a rearranged form of hydroxylated hexagonal La2O3(0001), with OH, after adsorbing 5.0 HCl per nm², 1.20 nm² cell
functional: r²SCAN+rVV10
remark: a rebuilt layer, which a real surface needn't reach; from a provisional projection
ICOHP before modification, averaged over the intact back bonds between La and lifted surface O bound to 1 added H: -3.88 eV
bond-averaged ICOHP after modification between a lifted surface O bound to 1 added H and the La neighbours to which it is still back-bonded: -2.44 eV